Simulation summary

Formula	System	Theory	Remark	Activation barrier from the separately adsorbed reactants [eV]
H abstraction from H2O* by Me-amd* yielding OH* and HMe-amd* on the (111) surface of copper	HMe-amd: N,N'-dimethylacetamidine, Me-amd: N,N'-dimethylacetamidinate	optB88-vdW//rev-vdW-DF2	the same calculation in rev-vdW-DF2 missed its lab check	0.11
reaction Ni(Cp)* + O* → Ni(cyclo[CCHCHCHCH])* + OH* on Ni(111)	-	r2SCAN+rVV10//rev-vdW-DF2	the same calculation in rev-vdW-DF2 missed its lab check	1.29
elementary step *Zn(C2H5)2F + *MoOF3 → *MoO(C2H5)F3 + *Zn(C2H5)F on the Mo(110) surface	-	RPBE//rev-vdW-DF2	a bond is so stretched that an adsorbate may be little more than its pieces; the barrier may be far too high, as the path may not begin at the reactant's lowest pose; only an estimate, as no saddle converged	1.59
the reaction NH3* + F* → NH2* + HF* on Al/Ni-terminated NiAl(110)	-	r2SCAN+rVV10//rev-vdW-DF2	the same calculation in rev-vdW-DF2 missed its lab check	1.35
reaction TiCp2* + H* → Ti(Cp)* + CpH* on N/Ti-terminated TiN(100)	-	optB88-vdW//rev-vdW-DF2	the same calculation in rev-vdW-DF2 missed its lab check; the saddle is only one stage's, and another may be higher; DFT didn't follow the whole path	1.11
the reaction Co(Cp)* + H* → Co* + CpH* on Co(0001)	-	r2SCAN+rVV10//rev-vdW-DF2	the same calculation in rev-vdW-DF2 missed its lab check; only an estimate, as no saddle converged	1.43
the reaction cyclo[C(CHC)CCHCHCH]* + O* → cyclo[C(CHC)CCCHCH]* + OH* on Rh(211)	-	optB88-vdW//rev-vdW-DF2	the same calculation in rev-vdW-DF2 missed its lab check	1.58
the reaction hfac* + NH3* → Hhfac* + NH2* on Ir(211)	Hhfac: hexafluoroacetylacetone (enol), hfac: hexafluoroacetylacetonate	rev-vdW-DF2	this method missed its lab check; a lower minimum lies just before the saddle	1.19
the reaction Ru(cod)* + O* → Ru(cyclo[CCH2CH2CHCHCH2CH2CH])* + OH* on Ru(0001)	cod: 1,5-cyclooctadiene	r2SCAN+rVV10//rev-vdW-DF2	the same calculation in rev-vdW-DF2 missed its lab check	1.29
elementary step MoNF2* + H* → MoNF* + HF* on β-Mo2N(001) with mixed Mo/N termination	-	r2SCAN+rVV10//rev-vdW-DF2	the same calculation in rev-vdW-DF2 missed its lab check	1.91
MoF6 + SiH3 → MoF5 + SiH3F reaction with all species adsorbed on Si-terminated Mo3Si(110)	-	r2SCAN+rVV10//rev-vdW-DF2	the same calculation in rev-vdW-DF2 missed its lab check; DFT didn't follow the whole path; further bonds break past the saddle	0.58
reaction TaCl* + H* → Ta* + HCl* on Al-terminated Al3Ta(110)	-	RPBE//rev-vdW-DF2	a lower minimum lies just before the saddle; the top lies below the separated reactants or products	1.98
the reaction Al(C2H5)3* + TiI4* → Al(C2H5)3I* + TiI3* on Al-terminated γ-TiAl(110)	-	RPBE//rev-vdW-DF2	may include the slab's own magnetism; an adsorbed state has a lower form, perhaps behind a barrier; a lower minimum lies just before the saddle; only an estimate, as no saddle converged; the top lies below the separated reactants or products	-0.52
the reaction TiCpCl3* + Al(CH3)2* → TiCpCl2* + Al(CH3)2Cl* on Al-terminated Al3Ti(110)	-	RPBE//rev-vdW-DF2	a lower minimum lies just before the saddle; further bonds break past the saddle	0.60
the reaction SiCH3* + H* → CH4* + Si* on Si-terminated TaSi2(10-12)	-	r2SCAN+rVV10//rev-vdW-DF2	the same calculation in rev-vdW-DF2 missed its lab check	2.38
Al(CH3)3Cl + RuCl3 → Al(CH3)2Cl + Ru(CH3)Cl3 reaction with all species adsorbed on Al-terminated RuAl(100)	-	r2SCAN+rVV10//rev-vdW-DF2	the same calculation in rev-vdW-DF2 missed its lab check; an adsorbate has partly split; a bond is so stretched that an adsorbate may be little more than its pieces; close to its periodic image, so may depend on the cell's size; the barrier may be far too high, as the path may not begin at the reactant's lowest pose; only an estimate, as no saddle converged	0.95
reaction Mo(OH)* + H* → Mo* + H2O* on Si-terminated Mo5Si3(110)	-	rev-vdW-DF2	this method missed its lab check; probably too high; only an estimate, as no saddle converged	1.93
surface reaction SiH4(ads) + Cl(ads) → SiH3(ads) + HCl(ads) on Ni/Si-terminated NiSi(111)	-	rev-vdW-DF2	this method missed its lab check; DFT didn't follow the whole path	1.29
reaction RhCl(CO)2* + Si* → Rh(CO)2* + SiCl* on Si-terminated MnP-type RhSi(011) (axes b < a < c)	-	optB88-vdW//rev-vdW-DF2	the same calculation in rev-vdW-DF2 missed its lab check	0.73
the reaction TaH2* + H* → TaH* + H2* on N-terminated ε-TaN(10-11)	-	RPBE//rev-vdW-DF2	freeing the products takes more than this barrier; an earlier saddle may be higher; a reactant or product has no intact minimum	1.52
reaction NbCp2* + H* → Nb(Cp)* + CpH* on Si-terminated NbSi2(10-12)	-	optB88-vdW//rev-vdW-DF2	the same calculation in rev-vdW-DF2 missed its lab check; a lower path, on which other bonds change too, may exist; the barrier may be far too high, as the path may not begin at the reactant's lowest pose; only an estimate, as no saddle converged	1.45
elementary step AlCl3* + CuI* → AlCl3I* + Cu* on Al-terminated θ-CuAl2(001)	-	r2SCAN+rVV10//rev-vdW-DF2	the same calculation in rev-vdW-DF2 missed its lab check	0.68
Al(C2H5)3* + ScI3* → Al(C2H5)3I* + ScI2* on Al3Sc(111) (Al/Sc termination)	-	rev-vdW-DF2	this method missed its lab check	1.32
reaction Ir(Me-amd)(CO)2* + H* → Ir(CO)2* + HMe-amd* on Al/Ir-terminated IrAl(110)	HMe-amd: N,N'-dimethylacetamidine, Me-amd: N,N'-dimethylacetamidinate	optB88-vdW//rev-vdW-DF2	the same calculation in rev-vdW-DF2 missed its lab check; the saddle is only one stage's, and another may be higher; DFT didn't follow the whole path	1.08